Computed values

crystal  symmetry  system  theory  remark  result
ScPd  Pm-3m  -  RPBE  not checked against measurements; the phonons aren't converged  λ_ep 0.305; electron–phonon transport coupling parameter 0.383; logarithmically averaged phonon energy ħω_log 11.1 meV
the first transition state in the aqueous cleavage of the Si-O bond of Si(OH)2F-OSiH3 (a cluster model of SiO2) by OH⁻  -  2 further explicit waters, etchant at 1 mol/L, associative path; at this point: Si-O forms  B3LYP-D4/C-PCM  -  Si–O distance to the leaving group 1.635 Å; imag. freq. (abs. value) 132 cm⁻¹; incipient Si–O bond length 2.475 Å; attack angle relative to the bond to the leaving group 83 degrees
tetragonal (P42/nmc) ZrO2 with Nd on 18.8% of the cation sites and compensating vacancies on 4.69% of the O sites  -  stress-free, one quasi-random Zr26Nd6O61 cell  r2SCAN+rVV10  the tetragonal cell is distorted, and is tetragonal only on average; nearer to cubic than to tetragonal  unit-cell volume per cation site 34.93 Å3
amorphous SiO₂ with 4.1 OH groups/nm²  -  O atom (in a molecule with no bond to the surface; bonded to H and C; accepting an H bond from O, donating an H bond to O) of intact adsorbed MeOH, coverage 0.69 per nm²  r2SCAN on r2SCAN+rVV10 geometries  one small patch, and a learned potential made the glass; the surface is metastable, as it has a lower form  ground-state Bader charge of O -1.22 e; Bader charge on core-ionised O, counting the hole's positive charge -0.90 e; adsorbate's uptake of Bader electrons in response to core ionisation (overstates the charge transfer) 0.12
star-C4 adsorbed on Rh(211)  -  star-C4: three bare carbon atoms around a fourth  r2SCAN+rVV10//rev-vdW-DF2  the same calculation in rev-vdW-DF2 missed its lab check; the slab's lower magnetic state isn't used  formation energy (reference species: CH₄(g), H₂(g)) 6.96 eV
aqueous conversion of [Fe(NH3)2(OH)(H2O)3]²⁺ (octahedral, sextet) to [Fe(NH3)2(OH)(H2O)2]²⁺ (trigonal bipyramidal, sextet)  -  balanced by liquid water  ωB97M-V/SMD//B3LYP-D4 with no outer waters  not checked against measurements  standard ΔG at 25 °C 24.9 kJ/mol
hafnium oxide  -  PKA on the O sublattice, monoclinic baddeleyite structure, axes a < b < c, β = 99°, bonded to 4 Hf, 192-atom cell at 0 K, kicked about 3° off [010], 48° from pointing at a bonded neighbour, on a line that passes 0.4 Å from the O atom 2.7 Å ahead, one trajectory after a recoil of 24.8 eV  r2SCAN molecular dynamics  may be off, as a trajectory didn't conserve energy well  PE at 313.19 fs, referenced to the perfect lattice 11.67 eV; PE at 470.68 fs, referenced to the perfect lattice 9.74 eV; PE at 703.18 fs, referenced to the perfect lattice 8.08 eV
the aqueous cleavage of the Ge-N bond of Ge(OH)3-NH2 (a cluster model of the oxidised surface of a nitride of Ge) by acid hydrolysis with H3O⁺  -  3 further explicit waters, etchant at 1 mol/L, associative path  ωB97M-V/SMD//B3LYP-D4  this method missed its lab check  free energy of the pre-reaction complex with respect to the isolated reactants at 25 °C -8.6 kJ/mol; G_rel of the 1st TS (forming Ge–O bond, 25 °C, zero at separated reactants) -1.7 kJ/mol; Gibbs energy change from the separated reactants to the first intermediate (adduct) at 25 °C -26.1 kJ/mol; ΔG of the second intermediate vs. separated reactants (adduct, 25 °C) -3.3 kJ/mol; Gibbs free energy change from the isolated reactants to transition state 3 (germanium–nitrogen bond scission) at 25 °C 22.1 kJ/mol; Gibbs free energy of the product complex relative to the separated reactants at 25 °C -46.8 kJ/mol
Mo(110) surface with a 1/2 ML (2×1) oxygen overlayer in threefold sites  -  Ru atom (in O4Ru; bonded to 4 O, and to 2 Mo of the surface) of reacted RuO4 (split into O3Ru (on Mo) and O (on Mo)), coverage 0.89 per nm²  r2SCAN ΔSCF on r2SCAN+rVV10 geometries  not checked against measurements; other products may be lower; less sure for a transition metal in a compound  shift in Ru 3d5/2 core ionisation energy (binding energy plus adsorbate-free surface work function) relative to ruthenium attached to 4 O in RuO₄ gas -9.56 eV; initial-state contribution to ΔCEBE(Ru 3d5/2) w.r.t. Ru bonded to 4 O in an isolated RuO₄ molecule, with the work function φ of the adsorbate-free slab added -5.35 eV; relaxation contribution to the Ru 3d5/2 chemical shift relative to Ru bonded to 4 O in the free RuO₄ molecule, after addition of the adsorbate-free substrate's work function -4.21 eV
transition state in the aqueous oxidation of the Si-Si bond of Si(SiH3)(OH)2-SiH3 (a cluster model of silicon) by H2SO5  -  3 further explicit waters, etchant at 1 mol/L, its parts already together, one-step oxidation; at this point: 2 Si-O bonds form, Si-Si breaks, O-O breaks and H transfer  B3LYP-D4/C-PCM  -  Si(central)–Si(leaving) bond length 2.467 Å; imag. freq. (abs. value) 582 cm⁻¹; incipient Si–O bond length 2.702 Å; attack angle relative to the bond to the leaving group 49 degrees
a-InGaZnO (In:Ga:Zn = 2:1:1)  -  O atom (neighbours In at 2.17 Å (which has 5 O), In at 2.21 Å (5 O), In at 2.21 Å (5 O), In at 2.25 Å (6 O); 2.99 Å from the defect) at an O vacancy (charge +1; the missing O was bonded to 1 In, 1 Ga and 1 Zn; nearest metals Zn at 1.7 Å, Ga at 2.0 Å, In at 2.2 Å, Ga at 2.8 Å and Zn at 3.5 Å)  HSE06 on r2SCAN geometries  not checked against measurements; a learned potential made the glass; it may ionize in a larger cell; this form is never the stable one in HSE06  isotropic ¹⁷O hyperfine constant a_iso -33.3 MHz; principal ¹⁷O hyperfine coupling constant of smallest magnitude -25.5 MHz; intermediate-magnitude principal component of the oxygen-17 hyperfine interaction -25.7 MHz; largest-magnitude principal component of the oxygen-17 hyperfine interaction -48.6 MHz
SiO adsorbed on the Al/Ni termination of NiAl(110)  -  -  r2SCAN+rVV10//rev-vdW-DF2  the same calculation in rev-vdW-DF2 missed its lab check  adsorption energy E_ads (negative = bound) -2.62 eV; formation energy relative to H₂O(g), SiH₄(g) and H₂(g) -0.87 eV